compound	symmetry	case	method	remark	result	expt.
cubic SnMg	Fm$\bar{3}$m	-	DFT (LDA)	-	atomic volume 25 Å3/atom	-
tetragonal Cd$_{2}$SeTe	P$\bar{4}$m2	-	DFT-PBE	-	Hill shear modulus 13.75 GPa; Young's modulus (Voigt–Reuss–Hill average) 36.91 GPa; C11 61.76 GPa; C12 22.47 GPa; C13 33.17 GPa	-
rhombohedral NiFe	R$\bar{3}$m	-	SCAN	doubtful: it includes the strain energy of another functional's geometry	formation energy from the elements 0.0 eV per atom	-
tetragonal Ba$_{2}$LuCr$_{3}$O$_{8}$	P4/mmm	-	DFT-r2SCAN	-	highest spin moment of any atom 2.730 Bohr magnetons	-
tetragonal SiGe	I$\bar{4}$m2	-	DFT-r2SCAN	-	mean density of states in a window of roughly ±0.2 eV centred on E$_{F}$ 0.342 states/eV per atom; mean magnitude of the group velocity on the Fermi surface 13.86 10⁵ m/s	-
rhombohedral Sb2Se3	R-3m	-	rev-vdW-DF2	-	Hill shear modulus 24.32 GPa; Young's modulus (Voigt–Reuss–Hill average) 60.06 GPa; C11 88.40 GPa; C12 23.51 GPa; C13 23.28 GPa; C33 42.84 GPa	-
tetragonal Th$_{2}$InH$_{4}$	I4/mcm	-	DFT-r2SCAN	-	mean density of states in a window of roughly ±0.4 eV centred on E$_{F}$ 0.246 states/eV per atom; Hill shear modulus 63.89 GPa; Young's modulus (Voigt–Reuss–Hill average) 157.8 GPa; C11 181.1 GPa; C12 57.37 GPa; C13 49.40 GPa	-
TiP-type zirconium monoarsenide	-	-	WC	-	bulk modulus 131 GPa	-
monoclinic Sn$_{6}$C$_{5}$	C2/m	-	PBE+D3	-	formation energy from the elements 1.4 eV per atom	-
alpha-iron	-	-	DFT (LDA)	-	mean density of states in a window of roughly ±0.2 eV centred on E$_{F}$ 1.026 states/eV per atom; mean magnitude of the group velocity on the Fermi surface 4.121 10⁵ m/s; spin polarisation near the Fermi level 37.14 %; highest spin moment of any atom 2.024 Bohr magnetons	ordered moment 2.22 μB (bcc, for Fe, polarised neutron diffraction)
monoclinic IrPtNi$_{6}$Si$_{8}$	Pm	-1.2% biaxial strain in the (001) plane	DFT-PBEsol	-	d$_{max}$ from Pt to its first coordination shell 2.782 Å; strain component in the direction normal to (001) 1.249 %	-
orthorhombic Sn$_{2}$CSi$_{5}$	Cmm2	at 3 GPa	PET-OMat-S (machine-learned potential)	-	atomic volume 20 Å3/atom	-